Task: estimate the r²SCAN result for B diffusion in the Ir bulk (remark: this method missed its lab check).
Answer: migration barrier of interstitial B 2.40 eV